{"compound": "Ba2PbF6", "space_group": "Immm", "system": "(001) slab, film 6.4 angstroms in thickness", "method": "HISS", "calculated smallest direct gap [eV]": 6.805}
{"compound": "RhCu5", "system": "(010) film, about 7 Å thick, with Pt for the outermost Cu", "method": "PBEsol", "calculated band gap [eV]": 0.00}
{"compound": "Sr2MgAg", "space_group": "P4/mmm", "system": "(110) slab, film 11.1 angstroms in thickness", "method": "mBEEF", "remark": "doubtful: it includes the strain energy of another functional's geometry", "surface energy [J/m2]": 0.43}
{"compound": "RuNiSi", "space_group": "Pnma", "method": "r²SCAN", "bulk modulus [GPa]": 258}
{"compound": "ordered In0.25Al0.75As0.75Sb0.25", "space_group": "Pm", "system": "neutral Sb_As defect (next to 3 Al and 1 In), 32-atom supercell", "method": "HISS", "calculated widest gap near the Fermi level [eV]": 1.641, "calculated gap between filled and empty levels [eV]": 1.641}
{"compound": "Sr2Au2Sb", "space_group": "P4/mbm", "method": "PBEsol", "bulk modulus [GPa]": 53}
{"compound": "La2NiS", "space_group": "Cmcm", "system": "neutral S_i defect, pure-element reservoirs, 32-atom supercell", "method": "rev-vdW-DF2", "remark": "doubtful: it includes the strain energy of another functional's geometry", "formation energy [eV]": -2.75}
{"compound": "MgScPd6", "space_group": "P4/mmm", "system": "neutral V_Mg defect, 32-atom supercell", "method": "HSE12s", "density of states within about 0.4 eV of the Fermi level [states/eV per atom]": 0.553}
{"compound": "ordered In0.25Ga0.25Al0.5P", "space_group": "Pmm2", "system": "Si_Ga defect, site fraction 1/4", "method": "r2SCAN+rVV10", "substitution energy [eV]": 1.63}
{"compound": "LiRh4ZnGa2", "space_group": "P4/mmm", "method": "optPBE-vdW", "density of states within about 0.4 eV of the Fermi level [states/eV per atom]": 0.511}
{"compound": "TiTa3Nb2C3", "space_group": "P3m1", "method": "optB88-vdW", "density of states within about 0.4 eV of the Fermi level [states/eV per atom]": 0.526}
{"compound": "WCr4Al", "space_group": "F-43m", "system": "neutral W_Cr defect, pure-element reservoirs, 24-atom supercell", "method": "PBEsol", "formation energy [eV]": 0.90}